Simulation summary

Formula  Space group  System  Functional  Remark  Result
clean ZrN(100) slab  -  simulation cell with a 0.84 nm² cross-section parallel to the surface  RPBE//r2SCAN+rVV10  -  work function 2.13 eV
adlayer of CHC on Al/Cu-terminated η2-CuAl(001) (axes b < c < a)  -  1.23 nm² of surface per periodic cell  rev-vdW-DF2  -  work function (0.8 per nm²) 3.99 eV; mean Bader charge per adsorbate (0.8 per nm²) -1.06 e
titanium disilicide  Cmcm, No. 63  freestanding nanowire (growth direction [001], diameter 0.78 nm), 12 atoms/cell, cell formula Ti4Si8  r2SCAN meta-GGA  this method missed its lab check on elements' work functions; magnetic here, unlike the bulk, perhaps spuriously  work function 4.05 eV
an adlayer of NH2 on Al-terminated NiAl(100)  -  1.0 nm² cell  rev-vdW-DF2  a forced packing, past saturation  work function (16.1 per nm²) 2.47 eV; mean Bader charge per adsorbate (16.1 per nm²) -0.83 e
clean Rh(111) surface after uptake of 16.1 N atoms/nm²  -  simulation cell with a 0.75 nm² cross-section parallel to the surface  r2SCAN+rVV10  a rebuilt layer, which a real surface needn't reach; r2SCAN+rVV10's magnetism here may be an artefact; this method missed its lab check on level shifts  work function 5.71 eV; change in work function from the unmodified surface 0.47 eV
initially bare CoSi2(111), ending in a Si-Co-Si trilayer, after adsorbing 3.6 Br per nm²  -  1.10 nm² cell  rev-vdW-DF2//r2SCAN+rVV10  -  work function 4.87 eV; change in work function from the unmodified surface -0.43 eV